Simulation summary

When the (010) facet of monoclinic Pb3SnS4 (P21/m, monoclinic) (6.2 Å film) is calculated with SCAN+rVV10, the electron affinity is 3.8 eV.
We ran r2SCAN meta-GGA on the (110) facet of tetragonal Al2CO (I-42d, tetragonal) (4.7 Å film) and found that its electron affinity is 4.2 eV.
We ran r²SCAN+D4 on the (110) facet of orthorhombic CsAlSe2 (Ama2, orthorhombic) (11.0 Å film) (remark: doubtful: the cells may differ in a second way, such as a distortion that only some of them made, so their differences needn't come from the stated change) and found that its electron affinity is 2.5 eV.
When the (100) facet of monoclinic KLiMgO2 (C2/m, monoclinic) (9.3 Å film) is calculated with r2SCAN meta-GGA, the electron affinity is 1.3 eV.
We ran HISS on the (001) facet of monoclinic CaV2O6 (C2/c, monoclinic) (5.6 Å film) and found that its electron affinity is 4.9 eV.
We ran r2SCAN meta-GGA on the (001) surface of CrBr2 (P42/mnm) (7.5 Å film) and found that its electron affinity is 5.2 eV.
We ran GGA-PBEsol on the (11-20) facet of trigonal Mg2CdHgSe4 (P3m1, trigonal) (8.6 Å film) and found that its electron affinity is 4.2 eV.
When the (010) facet of monoclinic SrSn5Te6 (C2/m, monoclinic) (20.2 Å film) is calculated with GGA-PBEsol, the electron affinity is 4.4 eV.
When a (110)-oriented slab of Cs2NaScH6 (about 9 Å thick, with F for the outermost H) is calculated with HSEsol, the electron affinity is 1.9 eV.
When the (110) facet of orthorhombic Cu2SiO3 (Cmc21, orthorhombic) (14.0 Å film) is calculated with GGA-PBEsol, the electron affinity is 5.0 eV.
We ran DFT-LDA on the (100) facet of orthorhombic Al2PAs (Pca21, orthorhombic) (13.6 Å film) and found that its electron affinity is 4.4 eV.
We ran HSEsol on the (11-20) surface of CsAgSnCl6 (P312) (10.2 Å film) and found that its electron affinity is 4.6 eV.